First-principles data

| crystal | space group | case | method | remark | result |
|---|---|---|---|---|---|
| Ti6Ni7Al16 | Fm-3m | neutral Ni vacancy (site 2 of 2), 29-atom cell | DFT-LDA | - | average DOS within approximately ±0.4 eV of the Fermi level 0.475 states/eV per atom |
| Hf6Ta4Ga5Ge | C2/m | close pair | HSE06 hybrid DFT | - | average DOS within approximately ±0.4 eV of the Fermi level 0.295 states/eV per atom |
| bcc iron | - | Si on a lattice site (Si(Fe)), substituted fraction x = 1/32 | r2SCAN meta-GGA | - | average DOS within approximately ±0.4 eV of the Fermi level 0.702 states/eV per atom; DOS spin polarization near EF -53.39 %; net magnetic moment of the simulation cell (spin only) 80.14 μB; maximum spin magnetic moment on a single atom 2.793 μB |
| C54 titanium disilicide | Fddd | Ti-site In (In(Ti)), substituted fraction x = 1/12 | DFT (PBEsol) | - | average DOS within approximately ±0.4 eV of the Fermi level 0.373 states/eV per atom |
| TiMnRh2 | P4/mmm | Cu substituting for Mn, 1 in 8 | r2SCAN meta-GGA | - | average DOS within approximately ±0.4 eV of the Fermi level 0.302 states/eV per atom; DOS spin polarization near EF 16.45 %; net magnetic moment of the simulation cell (spin only) 35.25 μB; maximum spin magnetic moment on a single atom 4.139 μB |
| OPb2Zr6 | P4/mnc | - | DFT (PBEsol) | - | average DOS within approximately ±0.4 eV of the Fermi level 0.736 states/eV per atom |
| In2BiSbO4 | P2/m | - | HSEsol | doubtful | average DOS within approximately ±0.4 eV of the Fermi level 0.142 states/eV per atom |
| Au6Ba2MgSi | R-3m | Au-site In (In(Au)), substituted fraction x = 1/18 | HSE06 hybrid DFT | - | average DOS within approximately ±0.4 eV of the Fermi level 0.370 states/eV per atom |
| Mo3WZr2 | R-3m | - | mBEEF | - | average DOS within approximately ±0.4 eV of the Fermi level 0.583 states/eV per atom |
| CuLi2NiO4 | P2/m | Ni-site Ag (Ag(Ni)), substituted fraction x = 1/4 | r2SCAN meta-GGA | - | average DOS within approximately ±0.4 eV of the Fermi level 0.213 states/eV per atom |
| Se10Sn2TaTi2 | P3m1 | Se-site As (As(Se)) (site 9 of 10), substituted fraction x = 1/30 | TM | - | average DOS within approximately ±0.4 eV of the Fermi level 0.373 states/eV per atom |
| P3PrZn3 | P6_3/mmc | Zn-site Au (Au(Zn)) (3-fold site), substituted fraction x = 1/18 | r2SCAN meta-GGA | doubtful: the cells may be in different spin or electronic states, so their differences needn't come from the stated change | average DOS within approximately ±0.4 eV of the Fermi level 0.506 states/eV per atom; DOS spin polarization near EF 80.06 %; net magnetic moment of the simulation cell (spin only) 12.2 μB; maximum spin magnetic moment on a single atom 2.076 μB |
| InNi6V | P4/mmm | - | r2SCAN+rVV10 | doubtful: the average over energy may be far from the value at the Fermi level itself, and can even change the other way | average DOS within approximately ±0.4 eV of the Fermi level 0.633 states/eV per atom |
| Al4Co2CuNi | Amm2 | neutral Cu-on-Ni antisite (Cu(Ni)), 32-atom host supercell | HISS | - | average DOS within approximately ±0.4 eV of the Fermi level 0.253 states/eV per atom |
| tantalum disulfide (TaS2) | R-3m | Ta-site Li (Li(Ta)), substituted fraction x = 1/8 | r2SCAN meta-GGA | doubtful | average DOS within approximately ±0.4 eV of the Fermi level 0.324 states/eV per atom |
| FeIr3 | Pm-3m | Cu substituting for Fe, 1 in 8 | TASK | - | average DOS within approximately ±0.4 eV of the Fermi level 0.859 states/eV per atom; DOS spin polarization near EF 10.27 %; net magnetic moment of the simulation cell (spin only) 28.33 μB; maximum spin magnetic moment on a single atom 3.461 μB |
| HfNbO4 | P-42_1m | O-site P (P(O)) (next to 2 Hf and 1 Nb), substituted fraction x = 1/16 | HSE06 hybrid DFT | doubtful: the run may have ended in a false, metastable or unconverged electronic or spin state | average DOS within approximately ±0.4 eV of the Fermi level 0.187 states/eV per atom |
| AlCo2Mn | Fm-3m | Co-site Ni (Ni(Co)), doped with 6.25% nickel | DFT-LDA | - | average DOS within approximately ±0.4 eV of the Fermi level 0.666 states/eV per atom; DOS spin polarization near EF 63.02 %; net magnetic moment of the simulation cell (spin only) 33.04 μB; maximum spin magnetic moment on a single atom 2.599 μB |
| NbPt2 | Immm | Pt-site In (In(Pt)), substituted fraction x = 1/18 | HSE06 hybrid DFT | - | average DOS within approximately ±0.4 eV of the Fermi level 0.395 states/eV per atom |
| Ba2TaRuO6 | Cmmm | - | rMS-RPBEl | - | average DOS within approximately ±0.4 eV of the Fermi level 0.203 states/eV per atom; DOS spin polarization near EF -19.19 %; maximum spin magnetic moment on a single atom 0.721 μB |
| Ge2SSe3Y6 | P-1 | neutral Y monovacancy (V(Y)) (next to 2 Ge, 1 S and 3 Se), 36-atom host supercell | DFT (PBEsol) | - | average DOS within approximately ±0.4 eV of the Fermi level 0.284 states/eV per atom |
| CoCuScSn | F-43m | neutral Co-on-Cu antisite (Co(Cu)), 32-atom host supercell | r2SCAN+rVV10 | doubtful: the cells may differ in a second way, such as a distortion that only some of them made, so their differences needn't come from the stated change | average DOS within approximately ±0.4 eV of the Fermi level 0.474 states/eV per atom |
| γ-trititanium pentoxide | - | Ti-site Li (Li(Ti)) (site 2 of 2), substituted fraction x = 1/12 | DFT (PBEsol) | - | average DOS within approximately ±0.4 eV of the Fermi level 0.575 states/eV per atom |
| CuS4Sc8Se2Zn | C2/m | - | r2SCAN meta-GGA | - | average DOS within approximately ±0.4 eV of the Fermi level 0.504 states/eV per atom; enthalpy of mixing ΔH_mix from the P2/m end members Sc4CuSeS2 and Sc4ZnSeS2 2.285 meV/atom |
| hR24-tungsten triboride | R-3m | - | DFT-LDA | - | average DOS within approximately ±0.4 eV of the Fermi level 0.098 states/eV per atom |
| NiSi4Ti2Zr | Pm | neutral Ni monovacancy (V(Ni)), 32-atom host supercell | r2SCAN+rVV10 | - | average DOS within approximately ±0.4 eV of the Fermi level 0.507 states/eV per atom |
| CaYS2 | P63/mmc | - | r2SCAN+SOC | - | average DOS within approximately ±0.4 eV of the Fermi level 0.338 states/eV per atom |
| Y2Rh2Zn | Immm | - | TASK | - | average DOS within approximately ±0.4 eV of the Fermi level 0.439 states/eV per atom |
| GePtZr | Pnma | - | DFT-LDA | - | average DOS within approximately ±0.4 eV of the Fermi level 0.301 states/eV per atom |
| SSe4TeZr3 | P3m1 | - | rev-vdW-DF2 | - | average DOS within approximately ±0.4 eV of the Fermi level 0.172 states/eV per atom |
| Au4Mg2Rh | I4/mmm | neutral Rh-on-Au antisite (Rh(Au)), 28-atom host supercell | SCAN+rVV10 | - | average DOS within approximately ±0.4 eV of the Fermi level 0.487 states/eV per atom |
| Ti4MoAl3 | Cm | neutral Mo-on-Al antisite (next to 4 Al, 2 Mo and 6 Ti), 32-atom cell | r2SCAN+D3(BJ)-ATM | - | average DOS within approximately ±0.4 eV of the Fermi level 0.791 states/eV per atom |